Simulation summary

Formula & Space group & Case & Theory & Result \\
\hline
Cd3Zn2S3Se2 & Imm2 & (100) surface, 6.0 Å film & DFT (PBEsol) & ionization energy 5.5 eV \\
Y3CoTe & P21/m & (010) surface, 7.8 Å film & DFT (PBEsol) & calculated band gap 0.0 eV \\